At the LDA on r2SCAN+rVV10 geometries level, a free-standing HfO2 slab (parent phase: monoclinic P21/c, orientation: (-111), cation layers: 6) (adsorbate-free, 2 Dy substituted for Hf and 1 O removed per 44 Å² cell, Dy one cation layer below the outermost) (remark: the same calculation in r2SCAN+rVV10 missed its lab check) shows a segregation energy from the film's middle (negative if favorable) of -0.372 eV per Dy.